Computed values

According to HSE06 hybrid DFT, P on O's site in wurtzite ZnO (P63mc) (charge 0, spin 1/2, about C1 symmetry, nucleus: Zn with 3 O at 1.94 to 1.97 Å and 1 P at 2.27 Å, 2.27 Å from the atom with the most spin) (remark: the isotropic part lacks core polarization) has a smallest-magnitude principal value of the ⁶⁷Zn hyperfine tensor of 10.1 MHz, a ⁶⁷Zn HFC tensor eigenvalue of intermediate magnitude of 11.0 MHz and a largest-magnitude principal value of the ⁶⁷Zn hyperfine tensor of 27.8 MHz.